| crystal | space group | system | functional | remark | result |
|---|---|---|---|---|---|
| W | Im-3m | ordered alloy with Mg on 1 of 16 W sites, neutral W15Mg cell of symmetry Pm-3m, in tension along [100], other stresses relaxed | r²SCAN | - | true stress at 1% tensile strain 3.69 GPa; true stress at 2.5% tensile strain 8.75 GPa; true stress at 5% tensile strain 16.1 GPa; true stress at 7.5% tensile strain 21.6 GPa; true stress at 10% tensile strain 25.0 GPa; true stress at 12.5% tensile strain 26.9 GPa |
| zirconium mononitride | Fm-3m, #225 | under uniaxial strain perpendicular to (110), in-plane lattice parameters fixed | r²SCAN | past the first instability in r2SCAN | true stress at 18% tensile strain 45.1 GPa; true stress at 21% tensile strain 47.3 GPa; true stress at 24% tensile strain 48.3 GPa; true stress at 27% tensile strain 48.4 GPa; true stress at 30% tensile strain 48.1 GPa; true stress at 33% tensile strain 47.5 GPa |
| NbC | Fm-3m | in tension along [110], other stresses relaxed | PBEsol | past the first instability in r2SCAN | true stress at 25% tensile strain 54.3 GPa; true stress at 27.5% tensile strain 57.1 GPa; true stress at 30% tensile strain 59.3 GPa; true stress at 32.5% tensile strain 60.9 GPa; true stress at 35% tensile strain 62.1 GPa; true stress at 37.5% tensile strain 62.8 GPa |
| silicon dioxide | P41212, #92 | tetragonal α-cristobalite, [110] tension, other five stress components relaxed | PBEsol | past the first instability in r2SCAN | true stress at 17.5% tensile strain 13.0 GPa; true stress at 20% tensile strain 16.2 GPa; true stress at 22.5% tensile strain 19.7 GPa; true stress at 25% tensile strain 23.4 GPa; true stress at 27.5% tensile strain 27.2 GPa; true stress at 30% tensile strain 31.1 GPa |